Calculated properties

B2CTe, ultrathin sheet, two layers, turned 180°, B over B
functional: rev-vdW-DF2
remark: doubtful
E_vac − EF: 3.4 eV

TiSe2, sheet, two layers, parallel, Se over Se
functional: DFT-LDA
E_vac − EF: 5.6 eV